sX-LDA predicts that CuThNO (P4/nmm, tetragonal) has an onset of strong absorption (10 per μm) of 3.249 eV, a reflectance at 589 nm of 25.97 %, a refractive index at 589 nm of 3.055, an extinction coefficient at 589 nm of 0.254, a refractive index at 193 nm of 2.990 and an extinction coefficient at 193 nm of 1.762.
Experiment gives unstrained MgGeO3 (phase not stated) a refractive index of 1.759 (at 589 nm, greatest principal value). hybrid DFT (HSE06) predicts that post-perovskite MgGeO₃ (Cmcm, orthorhombic) (-2% isotropic strain within the (100) plane) has an onset of strong absorption (10 per μm) of 6.208 eV, a reflectance at 589 nm of 8.695 %, a refractive index at 589 nm of 1.836, an extinction coefficient at 589 nm of 0.000, a refractive index at 193 nm of 2.076 and an extinction coefficient at 193 nm of 0.176.
hybrid DFT (HSE06) predicts that Al₂Se₃ (Pna2₁, orthorhombic) has an onset of strong absorption (10 per μm) of 3.045 eV, a reflectance at 589 nm of 24.79 %, a refractive index at 589 nm of 2.982, an extinction coefficient at 589 nm of 0.053, a refractive index at 193 nm of 2.574 and an extinction coefficient at 193 nm of 2.148.
Measurements on LaAlO3 (phase not stated) find a refractive index of 4.98 (at 299792 nm, at 1 THz). hybrid DFT (HSE06) gives cubic LaAlO3 (Pm-3m) an onset of strong absorption (10 per μm) of 6.058 eV, a reflectance at 589 nm of 11.81 %, a refractive index at 589 nm of 2.048, an extinction coefficient at 589 nm of 0.000, a refractive index at 193 nm of 2.849 and an extinction coefficient at 193 nm of 0.335.
As measured, NaScS2O8 (β) has a refractive index of 1.569 (single crystal, at 589 nm, greatest principal value). DFT (r2SCAN) gives NaScS₂O₈ (C2/m, monoclinic) an onset of strong absorption (10 per μm) of 5.313 eV, a reflectance at 589 nm of 6.335 %, a refractive index at 589 nm of 1.673, an extinction coefficient at 589 nm of 0.000, a refractive index at 193 nm of 1.590 and an extinction coefficient at 193 nm of 0.040.
hybrid DFT (HSE06) predicts that GaAlSbAs (Pmm2) has an onset of strong absorption (10 per μm) of 2.256 eV, a reflectance at 589 nm of 34.69 %, a refractive index at 589 nm of 3.839, an extinction coefficient at 589 nm of 0.310, a refractive index at 193 nm of 1.241 and an extinction coefficient at 193 nm of 2.717.
mBJ predicts that TiLiNaTeO₆ (R3, rhombohedral) has an onset of strong absorption (10 per μm) of 4.851 eV, a reflectance at 589 nm of 8.546 %, a refractive index at 589 nm of 1.826, an extinction coefficient at 589 nm of 0.000, a refractive index at 193 nm of 2.195 and an extinction coefficient at 193 nm of 0.716.
DFT (PBEsol) predicts that MgGeP2 (I-42d) has an onset of strong absorption (10 per μm) of 2.138 eV, a reflectance at 589 nm of 40.24 %, a refractive index at 589 nm of 4.441, an extinction coefficient at 589 nm of 0.351, a refractive index at 193 nm of 1.503 and an extinction coefficient at 193 nm of 2.554.
GW (G₀W₀@r²SCAN) predicts that GaBr2 (C2/m) has an onset of strong absorption (10 per μm) of 4.933 eV, a reflectance at 589 nm of 10.24 %, a refractive index at 589 nm of 1.941, an extinction coefficient at 589 nm of 0.000, a refractive index at 193 nm of 2.145 and an extinction coefficient at 193 nm of 0.526.
TASK predicts that ZrSr₂O₂S₂ (I4/mmm, tetragonal) has an onset of strong absorption (10 per μm) of 4.072 eV, a reflectance at 589 nm of 13.48 %, a refractive index at 589 nm of 2.160, an extinction coefficient at 589 nm of 0.000, a refractive index at 193 nm of 2.523 and an extinction coefficient at 193 nm of 0.715.
hybrid DFT (HSE06) predicts that CsRb2Au3Sb2 (R-3m) (on the lattice of CsK2Au3Sb2) has an onset of strong absorption (10 per μm) of 2.269 eV, a reflectance at 589 nm of 32.06 %, a refractive index at 589 nm of 3.600, an extinction coefficient at 589 nm of 0.181, a refractive index at 193 nm of 1.254 and an extinction coefficient at 193 nm of 1.296.
RS-DDH gives WMg₂O₅ (Cmcm, orthorhombic) an onset of strong absorption (10 per μm) of 5.562 eV, a reflectance at 589 nm of 10.52 %, a refractive index at 589 nm of 1.960, an extinction coefficient at 589 nm of 0.000, a refractive index at 193 nm of 2.749 and an extinction coefficient at 193 nm of 1.483.
rMS-RPBEl predicts that BaP₃ (P2₁/c, monoclinic) has an onset of strong absorption (10 per μm) of 2.135 eV, a reflectance at 589 nm of 35.81 %, a refractive index at 589 nm of 3.938, an extinction coefficient at 589 nm of 0.394, a refractive index at 193 nm of 1.874 and an extinction coefficient at 193 nm of 2.043.
hybrid DFT (HSE06) gives SnSeO₅ (C2/c, monoclinic) (external pressure of 6 GPa) an onset of strong absorption (10 per μm) of 5.412 eV, a reflectance at 589 nm of 8.620 %, a refractive index at 589 nm of 1.831, an extinction coefficient at 589 nm of 0.000, a refractive index at 193 nm of 2.012 and an extinction coefficient at 193 nm of 0.416.
hybrid DFT (HSE06) predicts that ordered Cs₀.₅K₀.₅GeAs (P3m1, trigonal) has an onset of strong absorption (10 per μm) of 1.895 eV, a reflectance at 589 nm of 34.94 %, a refractive index at 589 nm of 3.707, an extinction coefficient at 589 nm of 0.796, a refractive index at 193 nm of 1.269 and an extinction coefficient at 193 nm of 2.055.
hybrid DFT (HSE06) predicts that TiPbAs₂O₈ (P3̄, trigonal) (at the lattice parameters of BaTiAs₂O₈) has an onset of strong absorption (10 per μm) of 4.653 eV, a reflectance at 589 nm of 12.45 %, a refractive index at 589 nm of 2.090, an extinction coefficient at 589 nm of 0.000, a refractive index at 193 nm of 2.146 and an extinction coefficient at 193 nm of 0.953.
As measured, unstrained BaO (Fm-3m) has a refractive index of 1.98 (at 589 nm, made by fusion). revM06 gives NiAs-type BaO (P63/mmc) (-2.4% biaxial strain in the (11-20) plane, other dimensions held) an onset of strong absorption (10 per μm) of 6.374 eV, a reflectance at 589 nm of 10.01 %, a refractive index at 589 nm of 1.926, an extinction coefficient at 589 nm of 0.000, a refractive index at 193 nm of 2.349 and an extinction coefficient at 193 nm of 0.155.
hybrid DFT (HSE06) gives HfCu₂Cs₂Te₄ (C222, orthorhombic) an onset of strong absorption (10 per μm) of 2.805 eV, a reflectance at 589 nm of 21.67 %, a refractive index at 589 nm of 2.742, an extinction coefficient at 589 nm of 0.003, a refractive index at 193 nm of 2.067 and an extinction coefficient at 193 nm of 1.466.
DFT (PBEsol) predicts that BiAlO₃ (C2/m, monoclinic) (-1% isotropic strain within the (001) plane) has an onset of strong absorption (10 per μm) of 3.162 eV, a reflectance at 589 nm of 20.38 %, a refractive index at 589 nm of 2.646, an extinction coefficient at 589 nm of 0.000, a refractive index at 193 nm of 2.010 and an extinction coefficient at 193 nm of 1.438.
DFT (r2SCAN) gives TlIF₆ (R3̄m, rhombohedral) (at the lattice parameters of CsIF₆) an onset of strong absorption (10 per μm) of 4.112 eV, a reflectance at 589 nm of 7.688 %, a refractive index at 589 nm of 1.767, an extinction coefficient at 589 nm of 0.000, a refractive index at 193 nm of 1.917 and an extinction coefficient at 193 nm of 0.211.
DD-r²SCANH predicts that W₂GaNaO₈ (P3̄m1, trigonal) has an onset of strong absorption (10 per μm) of 8.088 eV, a reflectance at 589 nm of 7.526 %, a refractive index at 589 nm of 1.756, an extinction coefficient at 589 nm of 0.000, a refractive index at 193 nm of 2.018 and an extinction coefficient at 193 nm of 0.000.
GW (G₀W₀@HSE06) predicts that Y2ScTiO6 (R-3) has an onset of strong absorption (10 per μm) of 3.157 eV, a reflectance at 589 nm of 12.97 %, a refractive index at 589 nm of 2.125, an extinction coefficient at 589 nm of 0.000, a refractive index at 193 nm of 2.244 and an extinction coefficient at 193 nm of 0.057.
HSE12 gives wurtz-stannite CdCu₂SiS₄ (external pressure of 5 GPa) an onset of strong absorption (10 per μm) of 4.324 eV, a reflectance at 589 nm of 18.83 %, a refractive index at 589 nm of 2.533, an extinction coefficient at 589 nm of 0.000, a refractive index at 193 nm of 2.587 and an extinction coefficient at 193 nm of 1.276.
DFT (r2SCAN) predicts that orthorhombic MgSiN₂ (Pna2₁, orthorhombic) has an onset of strong absorption (10 per μm) of 6.016 eV, a reflectance at 589 nm of 11.74 %, a refractive index at 589 nm of 2.043, an extinction coefficient at 589 nm of 0.000, a refractive index at 193 nm of 2.905 and an extinction coefficient at 193 nm of 0.593.
DFT (r2SCAN) predicts that BiAuO₂ (P6₃/mmc, hexagonal) has an onset of strong absorption (10 per μm) of 2.538 eV, a reflectance at 589 nm of 23.34 %, a refractive index at 589 nm of 2.868, an extinction coefficient at 589 nm of 0.053, a refractive index at 193 nm of 1.966 and an extinction coefficient at 193 nm of 1.583.
r²SCANh predicts that In3GaAl2As6 (Cm) (+2.4% biaxial strain in the (001) plane) has an onset of strong absorption (10 per μm) of 2.306 eV, a reflectance at 589 nm of 33.00 %, a refractive index at 589 nm of 3.674, an extinction coefficient at 589 nm of 0.295, a refractive index at 193 nm of 1.581 and an extinction coefficient at 193 nm of 2.704.
evGW0@r²SCAN predicts that In2SnF4 (I4/mmm) has an onset of strong absorption (10 per μm) of 3.397 eV, a reflectance at 589 nm of 17.08 %, a refractive index at 589 nm of 2.409, an extinction coefficient at 589 nm of 0.000, a refractive index at 193 nm of 1.218 and an extinction coefficient at 193 nm of 1.433.
hybrid DFT (HSE06) predicts that MgZn5S6 (C222) (-3% uniaxial strain along [001]) has an onset of strong absorption (10 per μm) of 4.827 eV, a reflectance at 589 nm of 15.58 %, a refractive index at 589 nm of 2.304, an extinction coefficient at 589 nm of 0.000, a refractive index at 193 nm of 3.157 and an extinction coefficient at 193 nm of 0.840.
As measured, Kr (solid, Fm-3m) at ambient pressure has a refractive index of 1.346 (at 546.1 nm, solid at the triple point). r²SCAN+D3(BJ) gives Kr (Fm3̄m, cubic) (external pressure of 6 GPa) an onset of strong absorption (10 per μm) of 9.504 eV, a reflectance at 589 nm of 5.864 %, a refractive index at 589 nm of 1.639, an extinction coefficient at 589 nm of 0.000, a refractive index at 193 nm of 1.781 and an extinction coefficient at 193 nm of 0.000.
Measurements on AlKSiO4 (kaliophilite) find a refractive index of 1.532 (at 589 nm, single tabulated index). r²SCAN0 predicts that AlKSiO₄ (I4̄, tetragonal) has an onset of strong absorption (10 per μm) of 9.203 eV, a reflectance at 589 nm of 3.457 %, a refractive index at 589 nm of 1.457, an extinction coefficient at 589 nm of 0.000, a refractive index at 193 nm of 1.540 and an extinction coefficient at 193 nm of 0.000.
evGW0@PBEsol predicts that Hf₂TeSeH₂Br₂ (Pm, monoclinic) has an onset of strong absorption (10 per μm) of 2.960 eV, a reflectance at 589 nm of 24.24 %, a refractive index at 589 nm of 2.940, an extinction coefficient at 589 nm of 0.000, a refractive index at 193 nm of 2.374 and an extinction coefficient at 193 nm of 2.023.
DFT (PBEsol) predicts that Sr2BaAsPO8 (R3m) has an onset of strong absorption (10 per μm) of 5.516 eV, a reflectance at 589 nm of 10.05 %, a refractive index at 589 nm of 1.929, an extinction coefficient at 589 nm of 0.000, a refractive index at 193 nm of 2.471 and an extinction coefficient at 193 nm of 0.570.